{"formula": "non-crystalline Al₂O₃ carrying 7.2 OH per nm² of surface", "case": "O atom (bonded to C and Si) of intact adsorbed SiPh(OMe)3, coverage 0.45 per nm²", "xc": "r2SCAN+rVV10", "remark": "one small patch, and a learned potential made the glass; the surface is metastable, as it has a lower form", "O–C bond length [Å]": 1.44, "O–Si bond length [Å]": 1.62, "height above the topmost non-hydrogen atom of the adsorbate-free surface [Å]": 2.3}
{"formula": "C-type (bixbyite) Y₂O₃(111) without adsorbates", "case": "O atom (in CH3O; bonded to C, and to 2 Y of the surface) of reacted MeOH (split into CH3O (on Y) and H (on O)), coverage 0.52 per nm²", "xc": "r2SCAN+rVV10", "remark": "other products may be lower", "O–C bond length [Å]": 1.40, "smallest r(O–Y) to a substrate atom [Å]": 2.39, "length of the longest bond from oxygen to surface yttrium [Å]": 2.41, "height above the topmost non-hydrogen atom of the adsorbate-free surface [Å]": 0.4}
{"formula": "bare anatase TiO2(101)", "case": "O atom (bonded to C) of intact adsorbed CO, coverage 0.86 per nm²", "xc": "r2SCAN+rVV10", "O–C bond length [Å]": 1.12, "height above the topmost non-hydrogen atom of the adsorbate-free surface [Å]": 2.4}